Crystal, Symmetry, System, Method, Remark, Result
ZnMgSe2, #115, "Er-for-Mg substitution, ordered alloy", DD-RSH-CAM, a charge may not be stable; the carriers may be the host's own; a further charge may be stable; this method missed its lab check, most positive stable charge 1 e
clausthalite (PbSe), -, As-for-Se substitution, hybrid DFT (HSE06), this method missed its lab check, most positive stable charge 0.00 e; minimum stable charge state -1 e
Al3GaP4, #215, "As-for-Ga substitution, ordered alloy", hybrid DFT (HSE06), -, most positive stable charge 2 e; minimum stable charge state 0.00 e
zinc-blende ZnSe, F-43m, Er on Zn's site, r2SCAN with HSE06 band edges, this method missed its lab check, most positive stable charge 1 e; minimum stable charge state 0.00 e
Al7BN8, #8, "Pd-for-B substitution, ordered alloy", hybrid DFT (HSE06), -, most positive stable charge 1 e; minimum stable charge state -3 e
Al3InAs4, #215, "interstitial Co atom, ordered alloy", hybrid DFT (HSE06), a lower state may be missing; a charge may not be stable; this method missed its lab check, most positive stable charge 2 e
AlGa7As8, #216, "Au-for-Ga substitution, atomically ordered alloy, substitution at the 4a Wyckoff site, 4 neighbouring As atoms, average site–As distance 2.46 Å", r2SCAN with HSE06 band edges, a further charge may be stable, most positive stable charge 0.00 e; minimum stable charge state -2 e
orthorhombic Ta2Bi2SrO9, #36, W-for-Sr substitution, hybrid DFT (HSE06), a further charge may be stable, most positive stable charge 4 e; minimum stable charge state 0.00 e
ZnMgO2, #26, "Rh-for-Mg substitution, ordered alloy", hybrid DFT (HSE06), -, most positive stable charge 3 e; minimum stable charge state 0.00 e
ferroelectric LiTaO3, R3c, interstitial Fe, DD-RSH-CAM, a lower state may be missing; the carriers may be the host's own; a charge may not be stable; a further charge may be stable; this method missed its lab check, most positive stable charge 6 e
Mg3CdTe4, P-43m, "Ti on Cd's site, an ordered alloy", DD-RSH-CAM, this method missed its lab check, most positive stable charge 1 e; minimum stable charge state 0.00 e
MgZn7Se8, F-43m, "Gd on Mg's site, an ordered alloy", r2SCAN with HSE06 band edges, this method missed its lab check, most positive stable charge 1 e; minimum stable charge state 0.00 e
diamond-cubic Ge, Fd-3m, Li on Ge's site, hybrid DFT (HSE06), a further charge may be stable; this method missed its lab check, most positive stable charge 0.00 e
HfSiO4, #141, Nb-for-Si substitution, hybrid DFT (HSE06), a further charge may be stable; this method missed its lab check, most positive stable charge 1 e
SnZn2O4, #91, "F-for-O substitution, 8d lattice site, coordination shell of 3 zinc and 1 tin atoms, mean neighbour distance 2.04 Å", hybrid DFT (HSE06), this method missed its lab check, most positive stable charge 1 e; minimum stable charge state 0.00 e
ZrHfO4, #2, "P-for-O substitution, ordered alloy, Wyckoff position 2i with 1 Hf, 2 Zr and 1 O neighbors at an average distance of 2.20 Å", hybrid DFT (HSE06), not checked against measurements, most positive stable charge 7 e
tetragonal BaTiO3, P4mm, K on Ba's site, DD-RSH-CAM, the perfect host is probably unstable at 0 K; a further charge may be stable; this method missed its lab check, most positive stable charge 1 e; minimum stable charge state -1 e
alpha-AlF3, #167, interstitial Mn atom, hybrid DFT (HSE06), a lower state may be missing; a charge may not be stable; the carriers may be the host's own; the guest may have taken a host atom's site; this method missed its lab check, most positive stable charge 4 e
AlInP2, #115, W-for-Al substitution, hybrid DFT (HSE06), a charge may not be stable, most positive stable charge 2 e
sphalerite-type CdTe, -, As-for-Cd substitution, r2SCAN+rVV10 with HSE06 band edges, a further charge may be stable, most positive stable charge 1 e; minimum stable charge state 0.00 e
cubic ZnTe, -, interstitial Au atom, DD-RSH-CAM, a lower state may be missing; this method missed its lab check, most positive stable charge 1 e; minimum stable charge state -1 e
monoclinic ZrO2, #14, Ce-for-Zr substitution, r2SCAN with HSE06 band edges, a further charge may be stable; not checked against measurements, most positive stable charge 0.00 e
galena (PbS), #225, Si-for-Pb substitution, r2SCAN+rVV10 with HSE06 band edges, this method missed its lab check, most positive stable charge 2 e; minimum stable charge state 0.00 e
zinc-blende InSb, F-43m, interstitial Ag, r2SCAN+rVV10 with HSE06 band edges, a lower state may be missing; this method missed its lab check, most positive stable charge 1 e; minimum stable charge state 0.00 e